Calculated properties

| Formula | Symmetry | Theory | Result |
|---|---|---|---|
| TaNb2Tc3 | P4/mmm | r2SCAN meta-GGA | Ta-5d N(E_F) per eV per Ta atom 0.16; Nb-4d N(E_F) per eV per Nb atom 0.21; Tc-4d N(E_F) per eV per Tc atom 0.21 |
| La6SbAs2Te3 | C2/m | r2SCAN+rVV10 | Te-5s N(E_F) per eV per Te atom 0.002; Te-5p N(E_F) per eV per Te atom 0.067 |
| ordered Hf0.5Zr0.5Ga | I4_1md | r2SCAN meta-GGA | Hf-5d N(E_F) per eV per Hf atom 0.71; Zr-4d N(E_F) per eV per Zr atom 0.76; Ga-4s N(E_F) per eV per Ga atom 0.003; Ga-4p N(E_F) per eV per Ga atom 0.095 |
| MgNiIr2 | Cm | r2SCAN meta-GGA | Ni-3d N(E_F) per eV per Ni atom 0.75; Ir-5d N(E_F) per eV per Ir atom 0.67 |
| Y8SiSe3S3 | R-3m | r2SCAN meta-GGA | Y-4d N(E_F) per eV per Y atom 0.59; Si-3p N(E_F) per eV per Si atom 0.051; Se-4p N(E_F) per eV per Se atom 0.063; S-3p N(E_F) per eV per S atom 0.049 |
| Gd3SiI3 | I4132 | r2SCAN+rVV10 | Gd-5d N(E_F) per eV per Gd atom 0.66; Gd-4f N(E_F) per eV per Gd atom 0.055; Si-3p N(E_F) per eV per Si atom 0.061; I-5p N(E_F) per eV per I atom 0.035 |
| Ba4SbTe2 | I4_1/amd | r2SCAN+rVV10 | Ba-5d N(E_F) per eV per Ba atom 0.37; Sb-5s N(E_F) per eV per Sb atom 0.001; Sb-5p N(E_F) per eV per Sb atom 0.012; Te-5s N(E_F) per eV per Te atom 0.010; Te-5p N(E_F) per eV per Te atom 0.013 |
| SnAg8Mg2 | C2/m | r2SCAN meta-GGA | Ag-4d N(E_F) per eV per Ag atom 0.035; Sn-5s N(E_F) per eV per Sn atom 0.063; Sn-5p N(E_F) per eV per Sn atom 0.64 |
| Rh4CoSc5 | P4/mmm | r2SCAN meta-GGA | Sc-3d N(E_F) per eV per Sc atom 0.22; Co-3d N(E_F) per eV per Co atom 0.14; Rh-4d N(E_F) per eV per Rh atom 0.17 |
| Mo6BaSe8 | R-3 | r2SCAN meta-GGA | Ba-5d N(E_F) per eV per Ba atom 0.12; Mo-4d N(E_F) per eV per Mo atom 0.85; Se-4p N(E_F) per eV per Se atom 0.32 |
| Cu4ScY | F-43m | r2SCAN meta-GGA | Y-4d N(E_F) per eV per Y atom 1.24; Sc-3d N(E_F) per eV per Sc atom 1.45; Cu-3d N(E_F) per eV per Cu atom 0.18 |
| Co4CuGa11 | P2/m | r2SCAN meta-GGA | Co-3d N(E_F) per eV per Co atom 0.65; Cu-3d N(E_F) per eV per Cu atom 0.052; Ga-4s N(E_F) per eV per Ga atom 0.020; Ga-4p N(E_F) per eV per Ga atom 0.15 |
| InMgCa | Pnma | r2SCAN meta-GGA | Ca-3d N(E_F) per eV per Ca atom 0.50; In-5s N(E_F) per eV per In atom 0.022; In-5p N(E_F) per eV per In atom 1.04 |
| Ru5WTi6 | Immm | r2SCAN meta-GGA | Ti-3d N(E_F) per eV per Ti atom 0.33; W-5d N(E_F) per eV per W atom 1.00; Ru-4d N(E_F) per eV per Ru atom 0.31 |
| AlFe6V | P4/mmm | r2SCAN meta-GGA | V-3d N(E_F) per eV per V atom 0.37; Fe-3d N(E_F) per eV per Fe atom 0.50; Al-3p N(E_F) per eV per Al atom 0.22 |
| Rh3DySi2 | P6/mmm | r2SCAN meta-GGA | Dy-5d N(E_F) per eV per Dy atom 0.25; Rh-4d N(E_F) per eV per Rh atom 0.20; Si-3p N(E_F) per eV per Si atom 0.20 |